Calculated properties

DFT-r2SCAN gives the (10-11) surface of hcp Cd [P63/mmc] (ending in Cd over Cd) a work function φ of 3.91 eV. Measurements on Cd (P63/mmc) find a work function of 4.1 eV (value at 0 K).